3R-NbS2 (R3m) / MS2 (remark: doubtful: it includes the strain energy of another functional's geometry) / heat of formation -1.12 eV/atom; vs observed: NbS2 (phase not stated): formation enthalpy = -356 kJ/mol (298.15 K)
Hf1 Zn1 Zr1 (I4mm) / GGA-PBEsol / heat of formation -0.18 eV/atom
Al1 Ga1 O6 Y2 (R-3) / SevenNet-0 (machine-learned potential) / heat of formation -3.00 eV/atom
Hf1 O6 Sr2 Zr1 (R3m) / SevenNet-0 (machine-learned potential) / heat of formation -3.31 eV/atom
InGaO3 II / GGA-PBEsol / heat of formation -1.82 eV/atom
CrTiHfN3 (I4mm) / GGA-PBEsol / heat of formation -1.48 eV/atom
α-tin(II) oxide / vdW-DF-cx (remark: doubtful: it includes the strain energy of another functional's geometry) / heat of formation -1.48 eV/atom; vs observed: formation enthalpy = -280.7 kJ/mol, or -1.455 eV/atom (298 K)
Cd1 Li2 P2 Zn1 (P-4m2) / WC / heat of formation -0.48 eV/atom
Bi1 Sb1 Se4 Sn1 (R3m) / rVV10 / heat of formation -0.36 eV/atom
TiNbN2 (P-6m2) / GGA-PBEsol / heat of formation -1.50 eV/atom
O9 Ru1 Sr3 Zr2 (P-3m1) / GGA-PBEsol / heat of formation -2.85 eV/atom
Cd1 N1 Sb1 Si1 (P3m1) / r²SCAN / heat of formation 0.02 eV/atom